Calculated properties

wurtzite zinc telluride, +1.2% shear strain between [11-20] and [0001] / r2SCAN meta-GGA / E_strained − E_unstrained: 0.268 meV/atom / stress in shear: 0.251 GPa
PbSiN2 in I-42d / PET-MAD-S 1.6 (machine-learned potential) / formation energy: -0.45 eV atom⁻¹
Tl2SrPb2Se4 in C2/m / DFT (PBEsol) / lowest optical phonon frequency at Γ (imaginary shown as negative): 19.14 cm^-1
ZrCuIn in P6_3mc / HSEsol / DOS near EF (about ±0.2 eV): 0.204 states/eV per atom / isotropic shear modulus μ (Hill approximation): 71.52 GPa / modulus of elasticity (Hill average): 178.0 GPa / c11: 213.6 GPa / c12: 86.83 GPa / c13: 69.63 GPa
Sr4In6O12Te in I-43m / DFT (PBEsol) (remark: doubtful) / total (electronic + ionic) dielectric constant: 9.8
RbMg4P2As in P4/mmm, +2.4% uniaxial strain along [100] / DFT-LDA / E_strained − E_unstrained: 3.622 meV/atom / uniaxial normal stress (compression negative): 2.057 GPa
zinc silicon nitride in R3m / DFT (PBEsol) (remark: without LO-TO splitting) / maximum zone-center phonon frequency (no LO-TO splitting): 1005 cm^-1
NaSr2InI6 in R3 / r2SCAN meta-GGA / mass density: 3.936 g/cm³ / average nearest-neighbor distance: 3.272 Å / a-axis length: 8.361 Å / c lattice constant: 22.46 Å / average distance from I to its 4 nearest neighbors: 3.338 Å
SrScInO4 in Cmc2_1 / r2SCAN+D3(BJ)-ATM (remark: doubtful: it includes the strain energy of another functional's geometry) / formation energy: -2.95 eV atom⁻¹
Zn2HgSTe2 in Imm2, on the lattice of Cd2HgSTe2 / r2SCAN meta-GGA / computed band gap: 0.31 eV
SnGeO4 in I-4m2, at 5 GPa / DSH / computed Eg (direct): 5.374 eV
SrTa2S5O in Cm, -1% uniaxial strain along [001] / SevenNet-l3i5 (machine-learned potential) / atomic volume: 22.6 A^3/atom